Computed values

compound, space group, case, method, remark, result
Sr2ZrTiO6, I4/m, "-2.25% uniaxial strain along [110], other dimensions held", r2SCAN, -, mean NN distance 2.090 angstrom; shortest Ti nearest-neighbour distance 1.927 angstrom; maximum first-shell bond length around titanium 1.973 angstrom
ZrGeO4, P-4m2, -, PBE, doubtful, mean NN distance 1.957 angstrom; average distance from the Zr site to its 4 nearest neighbors 1.985 angstrom
CdZnSSe, "P3m1, trigonal", "+1.5% biaxial strain parallel to (0001), zero out-of-plane strain", r2SCAN, -, mean NN distance 2.475 angstrom; shortest Zn nearest-neighbour distance 2.340 angstrom; maximum first-shell bond length around zinc 2.507 angstrom
In₂AlGaO₆, "R3, rhombohedral", "-3% biaxial strain parallel to (0001), zero out-of-plane strain", PBE, -, mean NN distance 1.937 angstrom; shortest Ga nearest-neighbour distance 1.930 angstrom; maximum first-shell bond length around gallium 2.073 angstrom
GaBNSb, "Pmm2, orthorhombic", same cell size and shape as AlBNSb, rev-vdW-DF2, -, mean NN distance 1.791 angstrom; average Ga-site bond length (first coordination sphere) 1.967 angstrom
ScZr₂C₃, "I4/mmm, tetragonal", "+4.5% biaxial strain parallel to (110), zero out-of-plane strain", LDA, -, mean NN distance 2.308 angstrom; shortest Zr nearest-neighbour distance 2.308 angstrom; maximum first-shell bond length around zirconium 2.412 angstrom
Sc₂In₂Al₃N₇, "R3m, rhombohedral", "-3% biaxial strain parallel to (0001), zero out-of-plane strain", r2SCAN, -, mean NN distance 2.112 angstrom; shortest N nearest-neighbour distance 2.043 angstrom; maximum first-shell bond length around nitrogen 2.256 angstrom
HfCrSb2, P-3m1, on the lattice of TiCrSb2, PBEsol, -, mean NN distance 2.692 angstrom; average distance from the Hf site to its 8 nearest neighbors 2.848 angstrom
SrHfMo₂P₆, "Pma2, orthorhombic", "+1.5% biaxial strain parallel to (001), zero out-of-plane strain", PBEsol, -, mean NN distance 2.501 angstrom; shortest Sr nearest-neighbour distance 3.000 angstrom; maximum first-shell bond length around strontium 3.344 angstrom
ScB₅N₆, "P6̄m2, hexagonal", same cell size and shape as AlB₅N₆, PBE+D3(BJ), -, mean NN distance 1.525 angstrom; average distance from the Sc site to its 3 nearest neighbors 1.525 angstrom
Li2NbSbO6, R3, on the lattice of Li2NbBiO6, PBE, -, mean NN distance 2.019 angstrom; average distance from the Sb site to its 6 nearest neighbors 2.039 angstrom
GeSiO₄, "I4̄m2, tetragonal", same cell size and shape as ZrSiO₄, PBEsol, -, mean NN distance 1.895 angstrom; average distance from the Ge site to its 6 nearest neighbors 1.980 angstrom
Hf₂TiS₆, -, "ultrathin sheet, under an in-plane biaxial strain of +0.75%", PBEsol, -, mean NN distance 2.472 angstrom; thickness excluding van der Waals radii 2.929 angstrom; shortest Ti nearest-neighbour distance 2.426 angstrom; maximum first-shell bond length around titanium 2.448 angstrom
Ir₂PdNiSi₄, "Pm, monoclinic", shear strain of +4.5% between the [100] and [010] directions, PBE, -, mean NN distance 2.380 angstrom; shortest Si nearest-neighbour distance 2.345 angstrom; maximum first-shell bond length around silicon 2.907 angstrom
Cr4S3OBr4, -, "sheet, +1% biaxial strain in its plane", PBEsol, -, mean NN distance 2.292 angstrom; thickness excluding van der Waals radii 5.560 angstrom; shortest O nearest-neighbour distance 2.064 angstrom; maximum first-shell bond length around oxygen 2.176 angstrom
Sc₃Ga₂N₅, "R3̄m, rhombohedral", same cell size and shape as Sc₃In₂N₅, PBEsol, -, mean NN distance 2.263 angstrom; average distance from the Ga site to its 6 nearest neighbors 2.245 angstrom